Simulation summary

Si7O13 [P2_1]; r2SCAN; splitting between the top two valence bands at the VBM: 1.68 eV; smallest splitting between the lowest and next conduction bands near the conduction band minimum: 0.36 eV; smallest separation ΔE_min to the next band for near-edge hole states: 1.56 eV; energy of the lowest opposite-spin conduction state above the conduction band minimum: 0.00 eV; energy separation between the VBM and the opposite-spin valence band edge: 0.00 eV; heavier-carrier mean m*: 0.92 mₑ
Cs2AgAuCl6 [I4/mmm]; r2SCAN; splitting between the top two valence bands at the VBM: 0.78 eV; heavier of the conduction- and valence-band DOS masses: 3.55 mₑ
CsMo2SbO8 [Pcc2]; r2SCAN; splitting between the top two valence bands at the VBM: 0.42 eV; smallest splitting between the lowest and next conduction bands near the conduction band minimum: 0.00 eV; smallest separation ΔE_min to the next band for near-edge hole states: 0.23 eV; energy of the lowest opposite-spin conduction state above the conduction band minimum: 0.00 eV; energy separation between the VBM and the opposite-spin valence band edge: 0.00 eV
SrLaCrS4 [I4mm]; r2SCAN+rVV10; splitting between the top two valence bands at the VBM: 0.00 eV; smallest splitting between the lowest and next conduction bands near the conduction band minimum: 0.14 eV; smallest separation ΔE_min to the next band for near-edge hole states: 0.00 eV
YSc2Se3Cl3 [P2/c]; r2SCAN+rVV10; splitting between the top two valence bands at the VBM: 0.42 eV; smallest splitting between the lowest and next conduction bands near the conduction band minimum: 0.00 eV; smallest separation ΔE_min to the next band for near-edge hole states: 0.33 eV; energy of the lowest opposite-spin conduction state above the conduction band minimum: 0.00 eV; energy separation between the VBM and the opposite-spin valence band edge: 0.00 eV; average in-plane hole effective mass: 0.43 mₑ
InSn2Br5 [I4/mcm]; r2SCAN+rVV10; splitting between the top two valence bands at the VBM: 0.17 eV; smallest splitting between the lowest and next conduction bands near the conduction band minimum: 0.43 eV; smallest separation ΔE_min to the next band for near-edge hole states: 0.08 eV
Mn2Ga2S5 [P-3m1]; r2SCAN+rVV10; splitting between the top two valence bands at the VBM: 0.47 eV; smallest splitting between the lowest and next conduction bands near the conduction band minimum: 0.24 eV; smallest separation ΔE_min to the next band for near-edge hole states: 0.31 eV
KCuO [Cmcm]; r2SCAN; splitting between the top two valence bands at the VBM: 0.46 eV; heavier-carrier mean m*: 1.18 mₑ
Dion–Jacobson CsBa2Ta3O10; a calculation of effective masses (r2SCAN on HSE06's structure, without spin-orbit coupling); splitting between the top two valence bands at the VBM: 0.00 eV; smallest splitting between the lowest and next conduction bands near the conduction band minimum: 0.62 eV; smallest separation ΔE_min to the next band for near-edge hole states: 0.00 eV
FeGeSe2 [Pc]; r2SCAN; splitting between the top two valence bands at the VBM: 0.82 eV; smallest splitting between the lowest and next conduction bands near the conduction band minimum: 0.00 eV; smallest separation ΔE_min to the next band for near-edge hole states: 0.54 eV
KSn2I5 [I4/mcm]; r2SCAN+rVV10; splitting between the top two valence bands at the VBM: 0.22 eV; smallest splitting between the lowest and next conduction bands near the conduction band minimum: 0.62 eV; smallest separation ΔE_min to the next band for near-edge hole states: 0.00 eV
Ca2PbI6 [R-3m]; r2SCAN; splitting between the top two valence bands at the VBM: 0.54 eV; smallest splitting between the lowest and next conduction bands near the conduction band minimum: 0.64 eV; smallest separation ΔE_min to the next band for near-edge hole states: 0.31 eV; mean intralayer effective mass of holes with the r²SCAN functional: 2.31 mₑ
LaIn2I5 [P2_1/m]; r2SCAN+rVV10; splitting between the top two valence bands at the VBM: 0.19 eV; smallest splitting between the lowest and next conduction bands near the conduction band minimum: 0.01 eV; smallest separation ΔE_min to the next band for near-edge hole states: 0.00 eV; energy of the lowest opposite-spin conduction state above the conduction band minimum: 0.00 eV; energy separation between the VBM and the opposite-spin valence band edge: 0.00 eV; average in-plane hole effective mass: 0.34 mₑ
Ba2FeNbO6 [P4/mmm]; r2SCAN; splitting between the top two valence bands at the VBM: 0.55 eV; smallest splitting between the lowest and next conduction bands near the conduction band minimum: 0.22 eV; smallest separation ΔE_min to the next band for near-edge hole states: 0.46 eV
RbAuBr3 [C2/m]; r2SCAN+rVV10; splitting between the top two valence bands at the VBM: 0.81 eV; smallest splitting between the lowest and next conduction bands near the conduction band minimum: 3.06 eV; smallest separation ΔE_min to the next band for near-edge hole states: 0.69 eV
RbHg2AsBr2 [P-4m2]; r2SCAN+rVV10; splitting between the top two valence bands at the VBM: 0.93 eV; smallest splitting between the lowest and next conduction bands near the conduction band minimum: 2.17 eV; smallest separation ΔE_min to the next band for near-edge hole states: 0.56 eV; energy of the lowest opposite-spin conduction state above the conduction band minimum: 0.00 eV; energy separation between the VBM and the opposite-spin valence band edge: 0.00 eV
Ca2MnZnSb2F2 [R3m]; r2SCAN; splitting between the top two valence bands at the VBM: 0.30 eV; smallest splitting between the lowest and next conduction bands near the conduction band minimum: 0.02 eV; smallest separation ΔE_min to the next band for near-edge hole states: 0.25 eV
KMn2SbSe [C2/m]; r2SCAN+rVV10; splitting between the top two valence bands at the VBM: 0.71 eV; smallest splitting between the lowest and next conduction bands near the conduction band minimum: 0.06 eV; smallest separation ΔE_min to the next band for near-edge hole states: 0.30 eV
Ga5Te6Cl3 [Pm]; r2SCAN+rVV10; splitting between the top two valence bands at the VBM: 1.44 eV; smallest splitting between the lowest and next conduction bands near the conduction band minimum: 0.09 eV; smallest separation ΔE_min to the next band for near-edge hole states: 1.23 eV; m_h* (lightest in-plane direction): 0.26 mₑ; ratio of largest to smallest in-plane hole effective mass: 56.6
ZrPI [R-3m]; r2SCAN; splitting between the top two valence bands at the VBM: 1.49 eV; smallest splitting between the lowest and next conduction bands near the conduction band minimum: 0.00 eV; smallest separation ΔE_min to the next band for near-edge hole states: 1.39 eV; limited electron density-of-states effective mass (r2SCAN): 1.04 mₑ
FeSe [P4/nmm]; r2SCAN; splitting between the top two valence bands at the VBM: 1.01 eV; smallest splitting between the lowest and next conduction bands near the conduction band minimum: 0.00 eV; smallest separation ΔE_min to the next band for near-edge hole states: 0.77 eV
KFePdO4 [P2/m]; r2SCAN; splitting between the top two valence bands at the VBM: 0.62 eV
LuMg4O4N [I4/mmm]; a calculation of effective masses (r2SCAN on HSE06's structure, without spin-orbit coupling); splitting between the top two valence bands at the VBM: 0.00 eV; smallest splitting between the lowest and next conduction bands near the conduction band minimum: 0.91 eV; smallest separation ΔE_min to the next band for near-edge hole states: 0.00 eV; larger of mean m_e* and mean m_h* at the r²SCAN level: 0.29 mₑ
MgAl2S4 [R-3m]; r2SCAN+rVV10; splitting between the top two valence bands at the VBM: 0.00 eV; smallest splitting between the lowest and next conduction bands near the conduction band minimum: 0.02 eV; smallest separation ΔE_min to the next band for near-edge hole states: 0.00 eV
Ag3IrNb2S6 [R-3m]; r2SCAN+rVV10; splitting between the top two valence bands at the VBM: 0.00 eV; smallest splitting between the lowest and next conduction bands near the conduction band minimum: 0.30 eV; smallest separation ΔE_min to the next band for near-edge hole states: 0.00 eV; heavier-carrier mean m*: 0.64 mₑ; electron–hole directional contrast: 17.6
Li2TeO3 [C2/c]; r2SCAN+rVV10; splitting between the top two valence bands at the VBM: 0.04 eV; smallest splitting between the lowest and next conduction bands near the conduction band minimum: 0.32 eV; smallest separation ΔE_min to the next band for near-edge hole states: 0.00 eV; energy of the lowest opposite-spin conduction state above the conduction band minimum: 0.00 eV; energy separation between the VBM and the opposite-spin valence band edge: 0.00 eV; heavier-carrier mean m*: 4.47 mₑ
AgP8I [P2_1/m]; r2SCAN; splitting between the top two valence bands at the VBM: 0.43 eV; smallest splitting between the lowest and next conduction bands near the conduction band minimum: 0.17 eV; smallest separation ΔE_min to the next band for near-edge hole states: 0.12 eV; energy of the lowest opposite-spin conduction state above the conduction band minimum: 0.00 eV; energy separation between the VBM and the opposite-spin valence band edge: 0.00 eV; heavier-carrier mean m*: 0.34 mₑ
KMnSb [Cmcm]; r2SCAN+rVV10; splitting between the top two valence bands at the VBM: 0.16 eV; smallest splitting between the lowest and next conduction bands near the conduction band minimum: 0.00 eV; smallest separation ΔE_min to the next band for near-edge hole states: 0.10 eV
KMnP [P4/nmm]; r2SCAN; splitting between the top two valence bands at the VBM: 0.00 eV; smallest splitting between the lowest and next conduction bands near the conduction band minimum: 0.00 eV; smallest separation ΔE_min to the next band for near-edge hole states: 0.00 eV
Zn2P2Se6 [R-3]; r2SCAN+rVV10; splitting between the top two valence bands at the VBM: 0.67 eV; smallest splitting between the lowest and next conduction bands near the conduction band minimum: 0.80 eV; smallest separation ΔE_min to the next band for near-edge hole states: 0.39 eV; average in-plane hole effective mass: 0.46 mₑ
LiLa4AgO8 [Cmmm]; r2SCAN; splitting between the top two valence bands at the VBM: 0.02 eV; smallest splitting between the lowest and next conduction bands near the conduction band minimum: 3.62 eV; smallest separation ΔE_min to the next band for near-edge hole states: 0.00 eV; energy of the lowest opposite-spin conduction state above the conduction band minimum: 0.00 eV; energy separation between the VBM and the opposite-spin valence band edge: 0.00 eV
Li2ZnGeO4 [I-4m2]; r2SCAN; splitting between the top two valence bands at the VBM: 0.51 eV; smallest splitting between the lowest and next conduction bands near the conduction band minimum: 3.21 eV; smallest separation ΔE_min to the next band for near-edge hole states: 0.43 eV